Ni$_4$CuAl$_5$ in P$\bar{6}$m2
functional: MACE-MPA-0 (machine-learned potential)
bulk modulus B$_0$: 130 GPa

Pt$_6$GeSi$_2$ in P$\bar{6}$2m
functional: DFT (PBE)
density of states N(E) averaged over approximately E$_F$ ± 0.2 eV: 0.223 states/eV per atom